Computed values

RuSrO4 in I4_1/a, tetragonal, double counting: following, bands: r2scan, kelvin: 600, wavelength: 633
functional: r2SCAN+DMFT at 600 K with a U on the anions
reflectance at a wavelength of 633 nm from dynamical mean-field theory: 13 %
absorption coefficient at a wavelength of 633 nm from dynamical mean-field theory: 0.1 per μm
photon energy at which an insulator's DMFT absorption coefficient reaches 5 μm⁻¹: 0.8 eV
DMFT solar absorptance of an insulating film 200 nm thick: 27 %

PrVO3 in P21/c, double counting: following, bands: r2scan, kelvin: 600, wavelength: 633
functional: r2SCAN+DMFT at 600 K with a U on the anions
reflectance at a wavelength of 633 nm from dynamical mean-field theory: 11 %
absorption coefficient at a wavelength of 633 nm from dynamical mean-field theory: 2.3 per μm
photon energy at which an insulator's DMFT absorption coefficient reaches 5 μm⁻¹: 4.2 eV
DMFT solar absorptance of an insulating film 200 nm thick: 34 %

Mn3Se2S4 in Pbca, double counting: following, bands: r2scan, kelvin: 600, wavelength: 633
functional: r2SCAN+DMFT at 600 K with no U on the anions
reflectance at a wavelength of 633 nm from dynamical mean-field theory: 27 %
absorption coefficient at a wavelength of 633 nm from dynamical mean-field theory: 18.6 per μm
photon energy at which an insulator's DMFT absorption coefficient reaches 5 μm⁻¹: 1.1 eV
DMFT solar absorptance of an insulating film 200 nm thick: 79 %

Al2VO5 in Cmcm, double counting: following, bands: r2scan, kelvin: 600, wavelength: 633
functional: r2SCAN+DMFT at 600 K with a U on the anions
reflectance at a wavelength of 633 nm from dynamical mean-field theory: 8 %
absorption coefficient at a wavelength of 633 nm from dynamical mean-field theory: 0.8 per μm
photon energy at which an insulator's DMFT absorption coefficient reaches 5 μm⁻¹: 4.2 eV
DMFT solar absorptance of an insulating film 200 nm thick: 14 %

RuMgF6 in R-3, rhombohedral, double counting: following, bands: r2scan, kelvin: 1000, wavelength: 633
functional: r2SCAN+DMFT at 1000 K with no U on the anions
reflectance at a wavelength of 633 nm from dynamical mean-field theory: 6 %
absorption coefficient at a wavelength of 633 nm from dynamical mean-field theory: 0.2 per μm
photon energy at which an insulator's DMFT absorption coefficient reaches 5 μm⁻¹: 4.0 eV
DMFT solar absorptance of an insulating film 200 nm thick: 9.1 %